Calculated properties

underdense amorphous InGaZnO$_4$ of density 4.75 g/cm³, Zn atom (neighbours O at 1.89, 1.93, 2.03 and 2.04 Å; nearest metal In at 2.90 Å; 4.15 Å from the defect) at interstitial H (charge 0; as H on metal; nearest metals In at 2.3 Å, In at 2.5 Å, In at 2.6 Å, Ga at 2.7 Å and In at 2.8 Å)
functional: LAK on r2SCAN geometries
remark: a learned potential made the glass; the structure isn't a minimum in HSE06; this form is never the stable one in HSE06
net s spin on the atom (in its PAW sphere): 0.004 electrons
net p spin on the atom (in its PAW sphere): 0.007 electrons
net d spin on the atom (in its PAW sphere): 0.004 electrons

monoclinic (P21/c) phase of HfO$_2$ doped with Zr at 25% of cation sites in a planar arrangement filling adjacent cation layers in sequence, perpendicular to the polar phase's c axis, stress-free, Hf24Zr8O64 cell
functional: HSE06
shortest edge of the pseudocubic cell: 5.133 Å
middle edge of the pseudocubic cell: 5.180 Å
longest edge of the pseudocubic cell: 5.307 Å

amorphous form of In$_2$O$_3$, In atom (bonded to 6 O; 3.39 Å from the defect) at an O vacancy holding one H (charge -1; as H on metal; the missing O was bonded to 3 In; nearest metals In at 1.4 Å, In at 1.9 Å, In at 2.3 Å, In at 3.1 Å and In at 3.8 Å)
functional: r2SCAN
remark: such values missed their lab check, which had only other elements; a learned potential made the glass; metals trap two of the electrons, and in HSE06 such forms are almost never as stable as charge +1
quadrupole coupling C_Q of ¹¹⁵In: 275 MHz
field-gradient asymmetry η: 0.48

gas-phase dissociative electron attachment e⁻ + tmeda → CH2NMe2⁻ + CH2NMe2, parent molecule: tetramethylethylenediamine
functional: B2GP-PLYP-D3(BJ)//ωB97X-D3(BJ)
remark: not checked against measurements
thermochemical threshold energy at 0 K: 3.26 eV

ligand redistribution WOF4(g) + AlCl3(g) → WOClF3(g) + AlCl2F(g)
functional: r2SCAN-D4//ωB97X-D3(BJ)
remark: not checked against measurements
reaction enthalpy at 298 K: 2.2 kJ/mol

wurtzite AlN in P63mc, O on N's site next to a vacancy of Al, charge -1, spin 1/2, about C1 symmetry, nucleus: Al with 4 N at 1.87 to 1.89 Å, 1.88 Å from the atom with the most spin
functional: r2SCAN on HSE06 geometries
net spin on the atom (in its Voronoi cell): 0.001 electrons

gas-phase dissociative electron attachment e⁻ + ScEtCl2 → ScEtCl + Cl⁻
functional: PBE0-D3(BJ)//ωB97X-D3(BJ)
remark: not checked against measurements
thermochemical threshold energy at 0 K: 1.82 eV

rutile titanium dioxide, Ta interstitial
functional: HSE06
remark: a lower state may be missing; spin-orbit coupling matters here, and is left out; a less sure level; less sure for a partly filled d or f shell; the host's gap is unsure; the guest may have taken a host atom's site; this method missed its lab check
transition level above valence band (+4/+3): 3.37 eV
transition level below conduction band (+4/+3): 0.04 eV

cubic (B1) GaN with 6.25% Be on the cation sublattice and 2.08% compensating vacancies on the N sublattice, stress-free, one quasi-random Ga45Be3N47 cell
functional: r2SCAN+rVV10
effective coordination number of Ga: 5.7
mean bond length of Ga: 2.091 Å
effective coordination number of Be: 3.3
mean bond length of Be: 1.738 Å
effective coordination number of N: 5.4
mean bond length of N: 2.062 Å

oxygen vacancy near the interface of (0001)-oriented Al$_{0.25}$Ga$_{0.75}$N with Al$_2$O$_3$, 3.9 Å into the amorphous Al2O3 from interface 2, the N face, (000-1), of Al0.25Ga0.75N against Al2O3, at a site bonded to 4 Al
functional: TASK
remark: one site in one model; a metastable level in HSE06; the glass itself may hold the carrier; the same calculation in HSE06 missed its lab check
transition level above valence band of Al0.25Ga0.75N (+1/0): 2.96 eV

rhombohedral indium monoselenide, Na interstitial, with the pure elements as reservoirs
functional: r2SCAN+rVV10 with HSE06 band edges
remark: a lower state may be missing; not checked against measurements
formation energy with Fermi level in mid gap: -1.39 eV
most stable charge with Fermi level in mid gap: 1 e

InAl7N8 in Cm, Ni on Al's site, an ordered alloy, on the 2a site with 4 N neighbours at a mean 1.91 Å
functional: r2SCAN with HSE06 band edges
remark: less sure for a partly filled d or f shell; a charge may not be stable; the host's gap may be too narrow; this method missed its lab check
transition level above valence band (-1/-2): 4.36 eV
transition level below conduction band (-1/-2): 0.17 eV

an isolated pair of neutral Ar and Nb atoms, lowest electronic state found, spin-unrestricted
functional: scalar-relativistic r2SCAN
net number of unpaired spins (1.2 Å apart): 5
net number of unpaired spins (1.3 Å apart): 3
net number of unpaired spins (1.4 Å apart): 5
net number of unpaired spins (1.5 Å apart): 5
net number of unpaired spins (1.6 Å apart): 5
net number of unpaired spins (1.8 Å apart): 5

reaction of adsorbed cyclo[CCHCHCHCHCH] with adsorbed O to adsorbed cyclo[CCHCHCCHCH] and OH on W(110)
functional: RPBE//rev-vdW-DF2
remark: not checked against measurements
reaction energy (each species adsorbed separately): 1.25 eV

gas-phase reaction GeF4(py) → GeF4 + pyridine, py: pyridine
functional: a collision-limit estimate on ωB97M(2)//PBE0-D3(BJ)
remark: not checked against measurements
log10 of an upper bound on the high-pressure rate constant in s⁻¹ (200 °C): 9.2
log10 of an upper bound on the high-pressure rate constant in s⁻¹ (300 °C): 10.6
log10 of an upper bound on the high-pressure rate constant in s⁻¹ (400 °C): 11.6

the reaction Al(Me-amd)Cl2* → AlCl2* + Me-amd* on Al/Ni-terminated NiAl(110), Me-amd: N,N'-dimethylacetamidinate
functional: rev-vdW-DF2
remark: this method puts whole depositions too far uphill
reaction energy (each species adsorbed separately): 0.39 eV